{"compound": "fluorinated monoclinic HfO2(001) with 7.6 × 10¹⁴ bridging F atoms/cm²", "system": "O atom (in C5HF6O2; bonded to C, and to Hf of the surface; one of 2 alike) of reacted hexafluoroacetylacetone (enol) (split into C5HF6O2 (on Hf) and H (on O)), 0.95 nm⁻² coverage", "method": "r2SCAN+rVV10", "remark": "one of several forms of this termination; the surface is metastable, as it has a lower form; other products may be lower", "d(O–C) [Å]": 1.26, "r(O_ads–Hf_surf) [Å]": 2.16, "vertical distance above the highest heavy atom of the adsorbate-free surface [Å]": 1.0}
{"compound": "the reaction Ir(CH2CH)(C2H4)* → Ir(CH2CH)* + C2H4* on Ir(100)", "method": "RPBE//rev-vdW-DF2", "remark": "the saddle is mainly another motion than the bond's breaking", "energy barrier for the surface reaction from the adsorbed initial state [eV]": 0.99}
{"compound": "α-cristobalite SiO2(101) surface with 4.9 single silanol groups per nm²", "system": "N atom (in C10H26MoN3O; bonded to H, C and Mo) of the adsorbed product of the step O-Mo(NtBu)2(NMe2)* + H2O → O-Mo(NtBu)(NHtBu)(NMe2)(OH)* (earlier: Mo(NtBu)2(NMe2)2 binds at O-H and loses NMe2 as HNMe2), 0.61 nm⁻² coverage", "method": "r2SCAN+rVV10", "remark": "the product may have lower forms", "d(N–H) [Å]": 1.02, "d(N–C) [Å]": 1.47, "d(N–Mo) [Å]": 1.93, "vertical distance above the highest heavy atom of the adsorbate-free surface [Å]": 2.7}
{"compound": "monoclinic ZrO2", "space_group": "P21/c", "system": "substitutional strontium on the zirconium site, spin state with total moment 0 μB for defect charge 0 and 1 μB for defect charge -1, metastable form of the defect at charge -1", "method": "DFT (r2SCAN)", "remark": "one charge is never the lowest (negative U); one vibration describes it poorly; the host also self-traps holes; from an extrapolated curve; such barriers missed their lab check, and real ones can be far lower", "classical hole-capture energy barrier from the crossing of the configuration-coordinate curves, initial charge -1 [eV]": 0.95, "Marcus hole-capture barrier, q = -1 [eV]": 0.47}
{"compound": "alpha-Al2O3", "system": "pair made of substitutional magnesium on the aluminum site and a vacancy on the oxygen sublattice, M_tot = 1 μ_B at q = 0, M_tot = 0 μ_B at q = -1", "method": "DD-r2SCAN", "acceptor level (0/-) above Ev [eV]": 5.88, "acceptor level (0/-) below Ec [eV]": 4.27}
{"compound": "NbN", "space_group": "P-6m2", "system": "chlorine interstitial migration, Cl substitutional on a N site by kick-out in the ground state, highest saddle of [001] migration, Cl coordinated by 3 N + 6 Nb", "method": "DFT (r2SCAN)", "net Bader charge of chlorine [e]": -0.86, "Bader atomic volume of chlorine [Å^3]": 11.2}
{"compound": "reaction AlH3(N(CH3)3)* → AlH2(N(CH3)3)* + H* on Ru(0001) precovered with 3.1 Me-amd per nm²", "system": "1.59 nm² cell, Me-amd: N,N'-dimethylacetamidinate", "method": "rev-vdW-DF2", "remark": "this method missed its lab check on clean surfaces' barriers", "energy barrier for the surface reaction from the adsorbed initial state [eV]": 0.16, "apparent activation barrier, referenced to the gas-phase reactant [eV]": -2.08}
{"compound": "HfB2", "space_group": "P6/mmm", "system": "vacancy-mediated yttrium diffusion, Hf-site substitutional–vacancy pair, vacancy also on the Hf site", "method": "RPBE on r2SCAN geometries", "remark": "not checked against measurements; may not be converged with the cell's size", "impurity–vacancy binding energy (positive if attractive) [eV]": -0.15}
{"compound": "the reaction COOH* → COH* + O* on Rh(100)", "method": "harmonic transition-state theory on optB88-vdW//rev-vdW-DF2", "remark": "the same calculation in rev-vdW-DF2 missed its lab check on barriers", "log10 k_fwd (s⁻¹) at 200 °C": 2.9, "log10 k_fwd (s⁻¹) at 300 °C": 4.8, "log10 k_fwd (s⁻¹) at 400 °C": 6.1, "log10 of the reverse rate constant in s⁻¹ at 300 °C, per site at unit coverages": 3.7}
{"compound": "diamond cubic Si", "space_group": "Fd-3m", "system": "Au on Si's site next to interstitial vanadium (V, which isn't a vacancy), charge +1, spin 1/2, about C2v symmetry, nucleus: Si with 4 Si at 2.33 to 2.42 Å and 1 V at 2.47 Å, 2.47 Å from the atom with the most spin, mean of 2 alike", "method": "DD-PBE0 on HSE06 geometries", "remark": "the ground state is unsure; may be spin-contaminated", "spin-up minus spin-down electron count in the atom's Voronoi cell [electrons]": 0.036}
{"compound": "beta-Ga2O3", "system": "pair made of substitutional calcium on the gallium site and substitutional zirconium on the gallium site, charge +1, spin 1/2, on the Ga site with 6 O at a mean 2.00 Å and the Ga site with 6 O at a mean 2.00 Å, about C1 symmetry, nucleus: Ga with 6 O at 1.94 to 2.08 Å, 4.35 Å from the atom with the most spin", "method": "r2SCAN on HSE06 geometries", "e²qQ/h for ⁶⁹Ga [MHz]": 11.7, "spin-up minus spin-down electron count in the atom's Voronoi cell [electrons]": 0.000}
{"compound": "wurtzite AlN", "space_group": "P63mc", "system": "Ca on Al's site next to interstitial H, charge 0, Cs symmetry, local vibrational mode: the 3rd highest of 3, a bend or wag of H across its bond to N", "method": "HSE06 at r2SCAN's lattice", "harmonic frequency ω [cm⁻¹]": 1013}
{"compound": "SiC", "space_group": "P63mc", "system": "C substituting for Si at the C-core vacancy-type Frank partial dislocation, polytype 4H, Burgers vector b = 1/4[0001], line sense ⟨11-20⟩, fault lying in (0001), best core structure located, defects 12.3 Å apart along the core", "method": "HSE06 on r2SCAN geometries", "remark": "not checked against measurements", "lowest-formation-energy charge state in the dislocation core, EF at midgap [e]": 0.00, "lowest-formation-energy charge state in the bulk crystal, EF at midgap [e]": 0.00, "Fermi level above the bulk VBM at which the defect at the core changes between charge states +2 and +1 [eV]": 1.14, "Fermi level above the bulk VBM at which the defect at the core changes between charge states +1 and 0 [eV]": 1.22}
{"compound": "fifth transition state in the aqueous cleavage of the Si-N bond of Si(NH2)2(OH)-NHSiH3 (a cluster model of silicon nitride) by H3PO4", "system": "4 further explicit waters, etchant at 1 mol/L, associative path; at this point: 2 H transfers", "method": "ωB97M-V/SMD//B3LYP-D4", "Si-N Wiberg bond order (bond to the leaving group)": 0.57, "intrinsic atomic orbital (IAO) charge on the Si center [e]": 1.75, "IAO charge on the leaving N [e]": -1.09}
{"compound": "solid Cr(C6H7N)(CO)3 (C6H7N has SMILES Nc1ccccc1)", "system": "molecular crystal, space group P-1, 2 formula units per primitive cell", "method": "rev-vdW-DF2", "remark": "this method missed its lab check on differences between like compounds; probably too high, as the crystal has no thermal expansion or disorder", "entropy of sublimation at 298 K and 1 bar [J/(mol K)]": 212}
{"compound": "P21/c monoclinic phase of ZrO2 with Tm dopants at 6.25% of cation sites and charge-neutralizing O vacancies at 1.56% of sites", "system": "cell and ions relaxed to zero stress, single Zr30Tm2O63 SQS cell", "method": "DFT-PBEsol", "direction-averaged clamped-strain static permittivity": 20.3, "smallest principal value of εr^S (static)": 16.8, "intermediate principal value of the clamped static dielectric tensor": 21.2, "largest eigenvalue of the static dielectric tensor at fixed strain": 22.8}
{"compound": "gas-phase formation of Mo(OH)2F4 and HF from Mo(OH)F5 and H2O by protonolysis", "method": "transition-state theory with Eckart tunneling on CCSD(T)//ωB97X-D3(BJ)", "remark": "the same calculation in ωB97M-V missed its lab check on rates; its basis overbinds saddles with such heavy atoms, so the barrier is probably too low", "log10 k at 100 °C (high-pressure limit, k in cm³ molecule⁻¹ s⁻¹)": -21.5, "log10 k at 200 °C (high-pressure limit, k in cm³ molecule⁻¹ s⁻¹)": -20.0, "log10 k at 300 °C (high-pressure limit, k in cm³ molecule⁻¹ s⁻¹)": -19.1, "log10 k at 400 °C (high-pressure limit, k in cm³ molecule⁻¹ s⁻¹)": -18.4}
{"compound": "gaseous TeMe(SH)", "system": "name: methyl(sulfanyl)tellurium", "method": "binary-encounter-Bethe (BEB) theory on G0W0 levels//ωB97X-D3(BJ)", "remark": "not checked against measurements", "total ionisation cross section σ_ion for 70 eV electrons [Å²]": 13.2, "total ionisation cross section σ_ion for 100 eV electrons [Å²]": 12.2, "total ionisation cross section σ_ion for 200 eV electrons [Å²]": 8.98, "total ionisation cross section σ_ion for 500 eV electrons [Å²]": 4.97, "total ionisation cross section σ_ion for 1000 eV electrons [Å²]": 2.94}
{"compound": "zinc-blende SiGe", "system": "chromium at an interstitial site, an ordered alloy, charge +1, spin 5/2, about Td symmetry, nucleus: Ge with 4 Si at 2.39 to 2.40 Å, 4.9 Å from the atom with the most spin, mean of 4 alike", "method": "DD-PBE0 on HSE06 geometries", "remark": "the isotropic part lacks core polarization", "isotropic hyperfine coupling A_iso of the ⁷³Ge nucleus [MHz]": -2.09, "⁷³Ge anisotropic hf coupling A_aniso (A∥ = A_iso + 2A_aniso) [MHz]": -0.13}
{"compound": "amorphous In-Zn-O with In:Zn = 2:1", "system": "O atom (neighbours Zn at 1.92 Å (which has 4 O), In at 2.03 Å (3 O), In at 2.18 Å (5 O); 3.89 Å from the defect) at an O vacancy holding one H (charge 0; as H on metal; the missing O was bonded to 3 In; nearest metals In at 1.8 Å, In at 2.3 Å, In at 2.3 Å, Zn at 3.1 Å and In at 3.5 Å)", "method": "LAK on r2SCAN geometries", "remark": "not checked against measurements; a learned potential made the glass; it may ionize in a larger cell; this form is never the stable one in HSE06", "Fermi contact coupling A_iso of ¹⁷O [MHz]": -28.8, "¹⁷O hyperfine coupling Axx (smallest-magnitude principal value) [MHz]": -18.9, "principal ¹⁷O hyperfine coupling constant of intermediate magnitude [MHz]": -19.3, "¹⁷O hyperfine tensor eigenvalue of greatest magnitude [MHz]": -48.2}
{"compound": "a-InGaZnO (In:Ga:Zn = 3:2:1)", "system": "Ga atom (bonded to 4 O; 3.58 Å from the defect) at an O vacancy holding one H (charge -1; as H on metal; the missing O was bonded to 2 In and 2 Ga; nearest metals Ga at 1.7 Å, Ga at 1.9 Å, In at 2.9 Å, In at 3.4 Å and In at 3.4 Å)", "method": "HSE06 on r2SCAN geometries", "remark": "such values missed their lab check; a learned potential made the glass; it may ionize in a larger cell; metals trap two of the electrons, and in HSE06 such forms are almost never as stable as charge +1; includes a lasting rearrangement of the glass", "C_Q (e²qQ/h) of ⁷¹Ga [MHz]": 22.3}
{"compound": "Ru2Al3", "space_group": "I4/mmm", "system": "freestanding 0.66-nm-thick (101)-oriented thin film, 11-layer slab, Al-terminated on both sides, outermost Al–Al interlayer spacing 0.58 Å before relaxation, transport along [010] at 300 K", "method": "DFT (r2SCAN)", "remark": "not checked against measurements", "ballistic Landauer conductance per unit width at μ − EF = -0.2 eV [G₀/nm]": 5.18, "ballistic Landauer conductance per unit width at μ − EF = -0.1 eV [G₀/nm]": 4.83, "ballistic Landauer conductance per unit width at μ − EF = +0.1 eV [G₀/nm]": 4.41, "ballistic Landauer conductance per unit width at μ − EF = +0.2 eV [G₀/nm]": 4.18}
{"compound": "InGaZnO4", "space_group": "P2/m", "system": "pair made of substitutional lithium on the zinc site and a zinc-on-gallium antisite defect, Ga and Zn ordered in rows, charge +1, spin 3/2, about C1 symmetry, nucleus: Li with 5 O at 1.91 to 2.31 Å, part of the defect, 1.97 Å from the atom with the most spin", "method": "hybrid DFT (HSE06)", "smallest-magnitude principal value of the ⁷Li hyperfine tensor [MHz]": -0.12, "intermediate-magnitude principal value of the ⁷Li hyperfine tensor [MHz]": -2.72, "largest-magnitude principal component of the ⁷Li HFC tensor [MHz]": -3.78}
{"compound": "Al-doped wurtzite ZnO with Al on 4.17% of cation sites and charge-compensating vacancies on 2.08% of cation sites", "system": "stress-free, Zn45Al2O48 SQS supercell, one configuration, monodomain", "method": "r2SCAN+rVV10", "clamped-ion piezoelectric constant e33 [C m⁻²]": -0.65, "e33^int [C m⁻²]": 2.01, "unrelaxed-ion elastic constant C33 [GPa]": 316}
{"compound": "amorphous Ga-Zn-O with Ga:Zn = 2:1", "system": "O atom (bonded to 2 Ga and 1 Zn at 1.82 to 1.98 Å) (the lower in coupling of 2 such), quenched structure 3, no defects", "method": "r2SCAN with semicore states", "remark": "such values missed their lab check; a learned potential made the glass; the sign means little, as η is near 1", "¹⁷O quadrupole coupling C_Q (eQV_zz/h) [MHz]": -4.19}
{"compound": "outdiffusion of atomic boron at the cobalt/silicon-terminated CoSi2(110) surface", "system": "1.2 B/nm², subsurface (≤ 2.15 Å deep) → surface, most stable site of each", "method": "r2SCAN+rVV10 on rescaled rev-vdW-DF2 geometries", "remark": "not checked against measurements; a host atom moved far off its site", "overall energy barrier without zero-point correction [eV]": 0.36}
{"compound": "Si(001) surface covered with Si4O5N2", "system": "Si dangling bond (backed by three Si, a model of the Pb1 centre) with Al in place of the Si near the interface, depth in Si = 1.1 Å, relative to interface 2", "method": "hybrid DFT (HSE06)", "remark": "one site in one model; one charge is only metastable; this method missed its lab check", "+1/0 CTL with respect to the VBM of Si [eV]": -0.14}
{"compound": "Bi at the Σ13 symmetric tilt grain boundary of fcc Cu with boundary plane (431) and tilt axis [-111]", "system": "energetically preferred site, 0.98 nm² of boundary area per solute atom", "method": "DFT (r2SCAN)", "r_min(Bi–Cu) measured from the solute [Å]": 2.68, "QTAIM charge of the Bi solute [e]": 0.22, "Voronoi cell volume of the Bi solute [Å^3]": 15.9}
{"compound": "unsupported (111) nanosheet comprising 5 cationic layers of orthorhombic Pca21-Hf0.5Zr0.5O2", "system": "P along c, Hf and Zr ordered on alternate planes, 4 NH substituted for as many O per 45 Å² on each face", "method": "one-shot HSE06 on r2SCAN+rVV10 orbitals and geometries", "remark": "not checked against measurements; sensitive to the arrangement of H", "change in ionization potential relative to the bare film (from the bulk VBM, averaged over both surfaces) [eV]": -1.86}
{"compound": "the reaction SiH2I2* → SiH2I* + I* on Si-terminated Mo3Si(110) precovered with 3.7 N(CH3)2 per nm²", "system": "1.35 nm² cell", "method": "r2SCAN+rVV10//rev-vdW-DF2", "remark": "the same calculation in rev-vdW-DF2 missed its lab check on clean surfaces' barriers; the layer rearranges into a higher form than its reference, and a lower one may exist; the search may have missed a lower arrangement of the layer", "energy barrier for the surface reaction from the adsorbed initial state [eV]": 0.11, "Ea,rev (from separately adsorbed products) [eV]": 0.56, "ΔΔE_TS (covered − clean, each vs. gas phase) [eV]": 0.40}
{"compound": "aqueous oxidation of the Ge-Ge bond of GeH-Ge at a corner of a ten-atom cage cut from germanium and capped with H, as on a (111) face (a cluster model of germanium) by HO2⁻", "system": "multistep oxidation in 1 M etchant with 3 extra explicit solvent waters", "method": "LC-ωPBE-D3(BJ)/SMD//B3LYP-D4", "remark": "this method missed its lab check; no saddle was found, so a constrained structure stands in for it; in ωB97M-V/SMD it lies below a neighboring minimum, so is no barrier from that side", "Gibbs energy of activation Δ‡G for TS1 measured from the isolated reactants (formation of the Ge-O bond, 25 °C) [kJ mol⁻¹]": 123.4}
{"compound": "AuAl2", "space_group": "Fm-3m", "system": "aluminum vacancy migration, self-diffusion, μ limits set by elemental reference phases or by vacancy formation energy reaching zero, no competing compounds included", "method": "DFT (r2SCAN)", "remark": "this method missed its lab check; diffusion in real samples may be far faster", "Ea for diffusion, equilibrium cv, Au-rich [eV]": 2.27, "Ea for diffusion, equilibrium cv, Al-rich [eV]": 3.00}